DFT results

crystal	system	functional	remark	E_CBM - E(0/-) [eV]	E(0/-) - E_VBM [eV]
nitrogen incorporated in place of oxygen in an amorphous oxide of In, Ga and Zn in the atomic ratio 4:1:1	at an O site originally bonded to Ga at 1.98 Å, Zn at 2.05 Å, In at 2.11 Å, In at 2.21 Å	DD-PBE0	a learned potential made the glass; not checked against measurements, and a related check on crystals missed; a single hole may be bound too weakly; one site in one model; may include the glass's own relaxation	1.33	1.71